* Sc6Sn2O (P-3m1): MACE-MPA-0 (machine-learned potential) shear modulus (Hill average) 44.63 GPa, Young's modulus (Hill average) 112.3 GPa, elastic constant C11 138.9 GPa, elastic constant C12 56.93 GPa, elastic constant C13 39.22 GPa, elastic constant C33 149.5 GPa
* BaMgCu$_2$P$_2$ (P$\bar{3}$m1), -1% biaxial strain in the (11-20) plane: r²SCAN lowest optical phonon at the zone centre (negative if imaginary) 78.10 cm⁻¹
* Na$_2$PtSe$_2$ (Cmc2$_1$), +1.2% uniaxial strain along [010]: HSE longest distance from Pt to its first shell of neighbours 2.472 Å, mean transverse strain -0.374 %
* Ti$_2$CuNi$_3$Al$_2$ (P$\bar{4}$m2): GGA-PBEsol formation energy -0.6 eV per atom